Calculated properties

Compound & Space group & Case & Theory & Remark & Result & measured \\
\hline
ordered Mg0.5Zn0.5O & P3m1 & - & PBEsol & - & calculated electronic band gap 1.5 eV & Mg0.5Zn0.5O (alloy): band gap = 4.5 eV (film, metastable solid solution) \\
WIr3O8 & R-3 & (0001)-plane biaxial strain: +2.4% & r²SCAN & - & electronic density of states near the Fermi level (within about 0.4 eV) 0.241 states/eV per atom & - \\
MgInGaO4 & R3m & - & PBEsol & - & calculated electronic band gap 2.1 eV & - \\
ordered GaSe0.875S0.125 & Cm & - & PBE+D3(BJ) & - & mean atomic volume 24 Å³/atom & - \\
HgMnV3O10 & C2/m & - & r²SCAN & - & magnetic moment 0.2 Bohr magnetons per atom & - \\
Y3ScGa2N6 & Pmmm & constrained to the Y3ScIn2N6 lattice & LDA & - & electronic density of states near the Fermi level (within about 0.4 eV) 0.140 states/eV per atom & - \\
WReSe3Te & P3m1 & - & SCAN & doubtful: it includes the strain energy of another functional's geometry & formation energy -0.1 eV/atom & - \\
double perovskite barium iron molybdenum oxide & Fm-3m & uniaxially strained by +1.5% along [111] & PET-OMat-S (machine-learned potential) & - & E_strained − E_unstrained 1.627 meV per atom; longitudinal stress in uniaxial tension (+) or compression (−) 2.510 GPa & - \\
GeZrO3 & Pm-3m & - & PBE0 & - & calculated electronic band gap 3.2 eV & - \\
CuPd2AuSn2 & P-3m1 & at 5 GPa & r²SCAN & - & unit-cell edge length a 4.575 Å; c-axis lattice parameter 5.474 Å; mass density 11.90 g cm⁻³; average nearest-neighbor distance 2.681 Å; minimum first-shell distance around Sn 2.653 Å; longest center-to-vertex distance in the Sn coordination polyhedron 3.043 Å & - \\
calcium diiodide & Pnnm & - & PBEsol & - & mean atomic volume 40 Å³/atom & - \\
Sr2GaSbO6 & P4/mbm & - & PBEsol & - & me* 0.27 mₑ & - \\